Simulation summary

orthorhombic NbMnSi (Pnma) / r²SCAN / elastic constant (C11) 341 GPa / elastic constant (C12) 151 GPa / elastic constant (C13) 86.4 GPa / elastic constant (C22) 275 GPa / elastic constant (C23) 118 GPa / elastic constant (C33) 339 GPa
tetragonal Ba2RhAuN (P4/mmm) / r²SCAN+rVV10 / elastic constant (C11) 109 GPa / elastic constant (C12) 29.1 GPa / elastic constant (C13) 33.0 GPa / elastic constant (C33) 260 GPa / elastic constant (C44) 19.2 GPa / elastic constant (C66) 18.2 GPa
orthorhombic La2NiScS5 (Cmc2_1) / r²SCAN / elastic constant (C11) 157 GPa / elastic constant (C12) 53.1 GPa / elastic constant (C13) 58.2 GPa / elastic constant (C22) 143 GPa / elastic constant (C23) 54.6 GPa / elastic constant (C33) 116 GPa
ZrS2I2 (P-1) / r²SCAN+rVV10 / elastic constant (C11) 57.4 GPa / elastic constant (C12) 14.1 GPa / elastic constant (C13) 6.1 GPa / elastic constant (C22) 52.3 GPa / elastic constant (C23) 6.9 GPa / elastic constant (C33) 22.3 GPa
hexagonal TiTe (P6_3/mmc) / r²SCAN / elastic constant (C11) 89.1 GPa / elastic constant (C12) 21.8 GPa / elastic constant (C13) 50.7 GPa / elastic constant (C33) 140 GPa / elastic constant (C44) 73.6 GPa
triclinic Au7Al2Sn2 (P-1) / r²SCAN / elastic constant (C44) 14.4 GPa / elastic constant (C55) 18.3 GPa / elastic constant (C66) 27.2 GPa / elastic constant (C14) 10.2 GPa / elastic constant (C15) 13.3 GPa / elastic constant (C16) 8.4 GPa
orthorhombic Mg3WN3 (Cmcm) / r²SCAN / elastic constant (C44) 76.9 GPa / elastic constant (C55) 100 GPa / elastic constant (C66) 156 GPa
orthorhombic SrMg4Ag (Pmma) / r²SCAN / elastic constant (C11) 49.6 GPa / elastic constant (C12) 30.7 GPa / elastic constant (C13) 24.4 GPa / elastic constant (C22) 54.0 GPa / elastic constant (C23) 24.0 GPa / elastic constant (C33) 55.6 GPa
orthorhombic YNiCu2Zn (Imm2) / r²SCAN / elastic constant (C11) 136 GPa / elastic constant (C12) 85.0 GPa / elastic constant (C13) 103 GPa / elastic constant (C22) 136 GPa / elastic constant (C23) 101 GPa / elastic constant (C33) 144 GPa
monoclinic La8PtGa2 (C2/m) / r²SCAN / elastic constant (C46) 2.4 GPa
rhombohedral BiNi2ScO6 (R3) / r²SCAN+U / elastic constant (C15) 0.0 GPa
monoclinic Pb4TiO6 (Cc) / r²SCAN / elastic constant (C44) 14.0 GPa / elastic constant (C55) 19.8 GPa / elastic constant (C66) 10.3 GPa / elastic constant (C15) -4.8 GPa / elastic constant (C25) -1.4 GPa / elastic constant (C35) -1.7 GPa